{"compound": "hexagonal ordered Hf0.5Zr0.5NbN2", "space_group": "P-6m2", "system": "C at the N position (next to 3 Nb and 3 Zr), 1 in 16", "method": "HSE06", "density of states within about 0.4 eV of the Fermi level [states/eV per atom]": 0.307}
{"compound": "triclinic La6BiSb3Te2", "space_group": "P-1", "system": "neutral Te vacancy, 36-atom cell, from the pure elements", "method": "r²SCAN", "formation energy [eV]": 4.66}
{"compound": "Ba4Mo2S5O3", "space_group": "C2/m", "method": "HSE06", "remark": "doubtful: it includes the strain energy of another functional's geometry", "formation energy [eV/atom]": -1.83}
{"compound": "Ta7Mo", "space_group": "P-1", "system": "neutral C interstitial, 32-atom cell", "method": "PBEsol", "density of states within about 0.4 eV of the Fermi level [states/eV per atom]": 1.033}
{"compound": "monoclinic ordered InSe0.25S1.75", "space_group": "Cm", "method": "HSE06+D3(BJ)", "energy of mixing from InSe2 and InS2 in the C2/m structure [meV/atom]": 7.130}
{"compound": "cubic MgMnAu2 (110) surface", "space_group": "Fm-3m", "system": "6.8 Å film", "method": "PBEsol", "work function [eV]": 4.27}
{"compound": "tetragonal Ti3Ru2 (110) surface", "space_group": "P4/mmm", "system": "6.5 Å film", "method": "HSE06", "calculated band gap [eV]": 0.00}
{"compound": "orthorhombic Zr2Ti3CrN6", "space_group": "Amm2", "system": "neutral N vacancy (site 5 of 6), 24-atom cell, from the pure elements", "method": "HSE06", "remark": "doubtful: it includes the strain energy of another functional's geometry", "formation energy [eV]": 2.63}